Compound & Symmetry & Case & Functional & Remark & CBM effective mass [m_e] & expt. \\
\hline
TaO$_2$F (tantalum dioxyfluoride) & No. 123 & - & PBE & doubtful & 0.52 & - \\
WMoSe2Te2 & P3m1 & - & rev-vdW-DF2 & - & 0.50 & - \\
CsSnClIBr & No. 123 & periodic 2/2 multilayer & r2SCAN & - & 0.10 & - \\
InGa$_2$N$_3$ & No. 44 & - & PBEsol & - & 0.07 & - \\
NaCl-type strontium selenide & - & - & LDA & - & 0.38 & - \\
ZnCdSeTe & No. 25 & periodic 1/1 multilayer & WC & - & 0.06 & - \\
MgCdZn$_2$Te$_4$ & No. 156 & periodic 1/1 multilayer & PBEsol & - & 0.10 & - \\
Ag2TaNbO6 & R-3 & 1 + 1 superlattice & r2SCAN & - & 0.47 & - \\
cubic CsPbBr3 & Pm-3m & - & PBEsol & - & 0.19 & - \\
MoSeTe & P-6m2 & - & PBE+D3(BJ) & doubtful & 0.47 & - \\
AlGaP$_2$ & No. 115 & periodic 3/3 multilayer & PBE & - & 0.36 & - \\
MgZnSe$_2$ & No. 26 & periodic 3/3 multilayer & PBEsol & - & 0.14 & - \\
PbTiN2 & Ima2 & - & PBE & doubtful: the k-points may have missed a band edge, or a crossing of bands & 0.45 & - \\
GeSi$_3$ & No. 156 & - & PBE & - & 0.28 & - \\
ScInB$_2$N$_4$ & No. 156 & periodic 2/2 multilayer & PBE & - & 0.53 & - \\
tetragonal perovskite potassium niobate & - & - & BLYP & doubtful & 0.43 & - \\
Ge$_4$S$_2$TeSe & No. 6 & periodic 1/1 multilayer & LAK & doubtful: the gap is so narrow that the bands may be inverted & 0.20 & - \\
InGaSeS & Pm & 3 + 3 superlattice & PBEsol & doubtful: the k-points may have missed a band edge, or a crossing of bands & 0.27 & - \\
HgPbMg$_2$Se$_4$ & No. 156 & periodic 2/2 multilayer & PBEsol & - & 0.12 & - \\
AlN (aluminum nitride) & - & - & PBEsol & - & 0.29 & - \\
cubic CsSnCl3 & Pm-3m & - & PBEsol & - & 0.13 & - \\
YGaSc$_4$N$_6$ & No. 13 & periodic 2/2 multilayer & PBE & - & 0.31 & - \\
Pb$_2$HfTiN$_4$ & No. 8 & periodic 1/1 multilayer & r2SCAN & - & 0.47 & - \\
cubic gallium nitride & - & - & r2SCAN & - & 0.17 & electron mass = 0.15 m_e (zincblende, band edge) \\